crystal, space group, case, experiment, functional, result
MgSiO3 post-perovskite, Cmcm, (111) surface, -, r²SCAN, specific surface energy 1.1 J/m^2
ZrSi2-type TiGe2, -, (021) face, -, r²SCAN, E_vac − E_F 4.7 eV
tetragonal lead magnesium cadmium oxide (PbMgCdO4), P4_122, -, -, r²SCAN+rVV10, magnetic moment 0.0 Bohr magnetons per atom
ZrCu4Ag, F-43m, -, -, r²SCAN+rVV10, mean atomic volume 14 Å3/atom
tetragonal CdZnGe2P4, I-4, nickel atom occupying a germanium lattice site, -, "r²SCAN, against HSE06's band edges", donor CTL below the CB minimum 1.54 eV; acceptor level position above E_v 0.74 eV; energy separation between the deepest defect level and the nearest band edge 0.74 eV
orthorhombic Ni3(AsO4)2, -, -, -, r²SCAN, elongation of the equilibrium crystal habit 1.02; equilibrium morphology flatness 1.05; proportion of the equilibrium particle surface occupied by the dominant facet type 31 %; ⟨γ⟩_Wulff 1.173 J/m^2; formation energy of a 5 nm nanoparticle -1.222 eV atom⁻¹; Wulff shape sphericity Ψ 0.96
hexagonal intermetallic Pd5AgSn3, P6_3/mcm, -, -, r²SCAN, E_form -0.4 eV atom⁻¹
Hf6C, P-31m, -, -, GGA-PBEsol, E_form -0.2 eV atom⁻¹
Sr3AlSb3, Cmce, -, density = 4.58 g/cm³ (theoretical density from unit cell), r²SCAN+rVV10, mass density 4.56 g/cm³; energy above the convex hull of competing phases -25 meV atom⁻¹; atomisation energy per atom 3.64 eV atom⁻¹
monoclinic iron aluminum titanium oxide (FeAlTiO5), C2/m, -, -, r²SCAN+U, mean atomic volume 11 Å3/atom
m-LaVO4, -, -, -, r²SCAN, elongation of the equilibrium crystal habit 1.49; equilibrium morphology flatness 1.1; proportion of the equilibrium particle surface occupied by the dominant facet type 45 %; ⟨γ⟩_Wulff 0.63 J/m^2; formation energy of a 5 nm nanoparticle -3.202 eV atom⁻¹; Wulff shape sphericity Ψ 0.876
triclinic Cu16Hg8AuSi7Te24S8, P1, (001) face, -, r²SCAN+rVV10, specific surface energy 0.5 J/m^2